Computed values

HSE predicts that an N vacancy near the interface of Al2SiO5 on GaN(0001) (4.1 Å into the GaN from interface 1, the Ga face, (0001), of GaN against Al2SiO5, at a site bonded to 4 Ga) (remark: one site in one model; a metastable level; this method missed its lab check) has a transition level above valence band of GaN (+3/+2) of 0.45 eV, a transition level below conduction band of GaN (+3/+2) of 2.76 eV, a transition level above valence band of amorphous Al2SiO5 (+3/+2) of 1.23 eV, a transition level below conduction band of amorphous Al2SiO5 (+3/+2) of 4.48 eV, a transition level above valence band of GaN (+2/+1) of 0.38 eV and a transition level below conduction band of GaN (+2/+1) of 2.83 eV.
RPBE//rev-vdW-DF2 predicts that HCOOH* → HCOO* + H* on Ir(211) precovered with 1.8 CH$_{2}$CHCH$_{2}$/nm² (simulation cell of 1.09 nm² in the surface plane) (remark: the barrier may be too low, as DFT didn't follow the whole path) has an activation barrier from the adsorbed reactant of 0.16 eV, a reverse activation barrier from the separately adsorbed products of 1.29 eV and an energy of the transition state less that on the clean surface, both relative to the gas of 0.23 eV.
HSE predicts that Be on Ga's site next to a vacancy of O in beta-Ga2O3 [C2/m] (charge 0, spin 1/2, on the Ga site with 4 O at a mean 1.84 Å and the O site with 3 Ga at a mean 1.91 Å, about Cs symmetry, nucleus: Ga with 6 O at 1.93 to 2.12 Å, 3.08 Å from the atom with the most spin, mean of 2 alike) (remark: this charge is never the stable one; the isotropic part lacks core polarization) has an isotropic ⁶⁹Ga hyperfine coupling a of 44.1 MHz and an axial ⁶⁹Ga hyperfine coupling b (A∥ = a + 2b) of 0.69 MHz.
PBEsol on HSE06 geometries predicts that Ga on As's site (charge -1; spin moment 1 μB; 4.9 Å into the Al0.25Ga0.75As from the interface; nearest its centre are Ga at 0.0 Å, Ga at 2.4 Å and Al at 2.4 Å) in a stack of pseudomorphic Al$_{0.25}$Ga$_{0.75}$As layer on a GaAs(001) substrate (remark: atoms' shifts narrowly missed their lab check; one small model of the interface; the alloy is an ordered stand-in; not converged with the cell's size) has an initial-state As 3d binding-energy shift caused by the defect (one atom 4.1 Å from the defect's centre, the lower in value of 2 sorts there) of -0.30 eV and an initial-state As 3d binding-energy shift caused by the defect (mean over 4 atoms 4.1 Å from the defect's centre, the higher in value of 2 sorts there) of -0.23 eV.
HSE06 on r2SCAN geometries gives an O atom (of a hydroxyl; neighbours Ga at 1.87 Å (which has 4 O), Ga at 1.91 Å (4 O); H at 0.988 Å; 0.99 Å from the defect) at two interstitial H from a split H2 (charge 0; as one H on metal and a hydroxyl; the metals nearest to either H are Ga at 1.6 Å, Ga at 2.4 Å, Ga at 2.5 Å, Zn at 2.8 Å and Ga at 3.0 Å) in amorphous gallium zinc oxide with an atomic Ga:Zn ratio of 5:1 (remark: such values missed their lab check; a learned potential made the glass) a quadrupole coupling C_Q of ¹⁷O of 7.78 MHz and a field-gradient asymmetry η of 0.44.
rev-vdW-DF2 gives the band of the symmetric Si-B stretch of BH2 bonded to two Si (one mode per cell) at the reacting site after the step B2H6(g) → BH3* + BH3(g) (at the two atoms of one dimer (bare Si and bare Si)) on otherwise H-covered Si0.25Ge0.75(001)-2×1 (2.5 nm² cell) (remark: the product may have lower forms) a harmonic wavenumber of 572 cm-1.
r2SCAN+rVV10 gives the ligand transfer F* + Hhfac → hfac* + HF, which hands hfac to a top Zr atom (originally bonded to 6 F) on amorphous ZrF4 (1.39 nm² cell) (remark: one site of one small amorphous model; other bonds change too) a zero-point correction to the reaction energy (from the separated reactants to the separated products) of -0.09 eV.
r2SCAN molecular dynamics predicts that the recoil ejection of Mo from the surface of (110) surface of molybdenum, initially bare, with 3.6 nitrogen atoms added per square nanometer (kick along the outward normal to Mo, 10 Mo-Mo and 1 Mo-N bonds to the surface, 1.08 Å below the highest atom, 0.84 nm² cell at 0 K, one trajectory at 11.49 eV recoil) has a magnetic moment within the Mo's atomic spheres (at 100.73 fs) of 4.13 μB, a magnetic moment within the Mo's atomic spheres (at 131.6 fs) of 4.41 μB, a magnetic moment within the Mo's atomic spheres (at 170.08 fs) of 4.48 μB and a magnetic moment within the Mo's atomic spheres (at 226.22 fs) of 4.54 μB.
r²SCAN gives substitutional Ge on the Zn site in ZnTe (spin magnetic moments of 0 and 1 μB in charge states +2 and +1, respectively) (remark: this method missed its lab check) a transition level above valence band (+2/+1) of 0.21 eV and a transition level below conduction band (+2/+1) of 1.59 eV.
r²SCAN gives an O atom (bonded to 3 In; 2.61 Å from the defect) at an O vacancy with one H 3.7 Å away (charge -1; as H on metal; the missing O was bonded to 1 In and 2 Ga; the metals nearest to the vacant site are In at 1.5 Å, In at 2.0 Å, In at 2.4 Å, In at 3.3 Å and Ga at 3.3 Å) in amorphous In-Ga oxide (In:Ga = 1:1) (remark: such values missed their lab check; a learned potential made the glass; it may ionize in a larger cell; metals trap two of the electrons, and in HSE06 such forms are almost never as stable as charge +1) a quadrupole coupling C_Q of ¹⁷O of 5.20 MHz and a field-gradient asymmetry η of 0.13.
rev-vdW-DF2 predicts that an ordered monolayer of the aminosilane C16H34F3NSi (O-H* + R-SiMe2(NMe2) → O-SiMe2R* + HNMe2, R = 12,12,12-trifluorododecyl) on hydroxyl-terminated α-Al$_{2}$O$_{3}$(0001) (bridging OH, 15.3 nm⁻²) (3.41 molecules/nm², 2 per cell) (remark: this kind of calculation missed its lab check) has a monolayer thickness (from the uncoated surface's top atom to the molecules', not counting H) of 13.8 Å.
DD-r2SCAN gives substitutional Al on the Ti site in tetragonal SrTiO$_{3}$ (spin magnetic moments of 1 and 0 μB in charge states 0 and -1, respectively) (remark: one charge is never the lowest (negative U); depends on the cell's size; may include a distortion of the host itself; such values missed their lab check) a vertical emission energy if radiative (electron capture at charge 0) of 1.96 eV and a vertical photoionization energy (hole release from charge 0) of 1.79 eV.